formula & space group & case & method & remark & electronic density of states near the Fermi level (within about 0.2 eV) [states/eV per atom] \\
\hline
Ru$_5$V$_3$ & Pbam, No. 55 & (100) facet, film 5.2 angstroms in thickness & vdW-DF-C09 & - & 0.976 \\
CrV$_{11}$ & Cmmm, No. 65 & (010) facet, film 6.3 angstroms in thickness & HSEsol & - & 1.010 \\
Al$_2$CoHf & - & slab model of the (001) surface, ≈13-Å-thick layer with the outermost Al substituted by In, indices in the ordered crystal's lattice basis & HISS & - & 0.230 \\
Zn$_2$Fe & Cmcm, No. 63 & (001) facet, film 4.2 angstroms in thickness & r2SCAN+rVV10 & doubtful & 0.593 \\